First-principles data

## GaNi2Lu6 (#71), (1 0 0) facet, no spin
DFT-r2SCAN results
E_surf: 1.38 J/m²